First-principles data

Task: estimate the DD-PBE0 on HSE06 geometries result for Hf on Al's site next to Si on Al's site in alpha-Al2O3 in R-3c (charge -1, spin 1/2, about C3 symmetry, nucleus: Al with 6 O at 1.84 to 1.99 Å, 3.23 Å from the atom with the most spin, mean of 3 alike) (remark: this charge is never the stable one).
Answer: quadrupole coupling eQVzz/h of ²⁷Al -3.44 MHz and net spin on the atom (in its Voronoi cell) -0.001 electrons